{"compound": "L1₂-ordered Pt₃Ag", "method": "r2SCAN", "length of lattice vector a [Å]": 3.972, "crystallographic density D_x [g/cc]": 18.36, "mean nearest-neighbour distance [Å]": 2.809, "minimum first-shell coordination distance d_min of Ag [Å]": 2.809, "largest Ag–ligand distance in the first coordination shell [Å]": 2.809, "measured": "a = 3.9 Å (AuCu3 I type (L1_2))"}
{"compound": "Bi₂Sb₂Se₃Te₃", "space_group": "#44", "method": "OFR2", "computed bandgap [eV]": 0.0}
{"compound": "VCuCd₂", "space_group": "#123", "method": "LAK", "formation energy from the elements [eV per atom]": 0.2}
{"compound": "MgCdS2", "space_group": "P3m1", "system": "-1% biaxial strain in the (10-10) plane", "method": "PET-OMAD-S (machine-learned potential)", "V/N [Å3/atom]": 23}
{"compound": "Hf3Si3N8", "space_group": "R3", "system": "+4.5% biaxial strain in the (0001) plane", "method": "PBEsol", "length of lattice vector a [Å]": 9.565, "c lattice constant [Å]": 6.521, "crystallographic density D_x [g/cc]": 7.055, "mean nearest-neighbour distance [Å]": 1.816, "minimum first-shell coordination distance d_min of N [Å]": 1.719, "largest N–ligand distance in the first coordination shell [Å]": 1.979}
{"compound": "Hf3ZrIn2C2", "space_group": "P-3m1", "method": "r2SCAN", "formation energy from the elements [eV per atom]": -0.9}
{"compound": "PbSnZn₂Te₄", "space_group": "#156", "method": "PBEsol", "reflectance at 589 nm [%]": 34.59, "real refractive index (589 nm)": 3.468, "optical extinction coefficient at a wavelength of 589 nm": 1.117, "real refractive index (193 nm)": 1.064, "optical extinction coefficient at a wavelength of 193 nm": 1.977}
{"compound": "NbSe₂Cl₂", "system": "sheet, -1% in-plane uniaxial strain perpendicular to the shortest lattice vector", "method": "PBEsol", "computed minimum direct band gap [eV]": 1.055}
{"compound": "Ni₄AgAl₃", "space_group": "#123", "method": "MS-B86bl", "density of electronic states g(E) within roughly 0.2 eV on either side of the Fermi level [states/eV per atom]": 0.550}
{"compound": "Co₂Se₃", "space_group": "#11", "method": "MACE-MPA-0 (machine-learned potential)", "remark": "without LO-TO splitting", "highest phonon wavenumber at q = 0 (without LO–TO splitting) [1/cm]": 223}
{"compound": "Zr3NbMg2C2", "space_group": "P-6m2", "method": "PBEsol", "density of electronic states g(E) within roughly 0.4 eV on either side of the Fermi level [states/eV per atom]": 0.693, "Γ-point frequency of the computational cell's topmost phonon branch [1/cm]": 602.5, "relative energy taking the P3m1 atomic ordering with 17% unlike-species pairs as zero [meV/atom]": -6.991}
{"compound": "Sc₈Fe₃RuPd₄", "space_group": "#139", "method": "PBEsol", "V/N [Å3/atom]": 16}